DFT results

Calculations on an adatom of H on free-standing monolayer MoS2 (2H) under 4% biaxial tension with r2SCAN+rVV10 (remark: a shallow level, mostly set by the cell's size; depends on the cell's size; such values missed their lab check) yield a transition level above valence band (+1/0) of 0.46 eV, a transition level below conduction band (+1/0) of 0.42 eV and a transition level relative to the vacuum level (+1/0) of -5.44 eV.